Computed values

compound & symmetry & case & functional & surface energy [J m⁻²] \\
\hline
HfTi12Sn3O32 & C2 & (11-1) surface & r2SCAN meta-GGA & 1.31 \\